DFT results

## AlNi [Pm-3m], vacancy-mediated In diffusion, on the Al sublattice, in a pair with one Al vacancy
RPBE on r²SCAN geometries results
remark: not checked against measurements; an upper bound; activation energies built on it missed their lab check
migration barrier in all three dimensions: 1.93 eV
E_saddle,max (solute hops) − E_min (solute–vacancy pair): 1.40 eV

## TaB2 [P6/mmm], interstitial Cu (Cu_i) diffusion
PBEsol on r²SCAN geometries results
remark: not checked against measurements
migration barrier in all three dimensions: 3.32 eV
E_sol of Cu at the highest saddle point (μ_Cu = E_bulk): 9.33 eV
ΔE (true interstitial − most stable form, on a host atom's site): 3.06 eV
direct interstitial hopping barrier (no intermediate substitutional configuration): 0.26 eV